Simulation summary

r²SCAN+rVV10 run on one Al atom on a free-standing GaS monolayer missing one S atom from its upper face, where it lands from above (remark: this method missed its lab check) finished: height above the sheet's mid-plane = 3.75 Å